First-principles data

Sb2STe2 in R3m, rhombohedral, biaxially strained by +1% in the (0001) plane / PBE+D3(BJ) / (0001) out-of-plane strain -1.128 %